| Compound | Space group | System | Theory | Remark | Result | experimental value |
|---|---|---|---|---|---|---|
| Sr3Sc2O5Se | P4/mmm, tetragonal | - | HSE | - | computed band gap 4.23 eV | - |
| MnFeCo6 | Amm2, orthorhombic | - | r²SCAN | - | volume 11.4 Å³/atom | - |
| AlB2-type ScB2 | P6/mmm | (10-11) surface | r²SCAN | - | work function 3.74 eV | ScB2 (P6/mmm): work function 2.8 eV (Richardson value, stabilized emission, thermionic emission) |
| GaV3O9 | C2/c, monoclinic | - | HSE | - | computed band gap 4.11 eV | - |
| AgBC4N4 | P-43m | - | HSE | - | computed least direct gap 6.09 eV | - |
| Ag3Al | P4/nmm | (001) surface | r²SCAN | - | work function 4.14 eV | - |
| InAl2Sb3 | Cc, monoclinic | - | r²SCAN | - | computed least direct gap 1.32 eV | - |
| Gd2NiP2 | P63/mmc, hexagonal | - | r²SCAN | the magnetic order is undecided | net magnetic moment 2.84 μB/atom | - |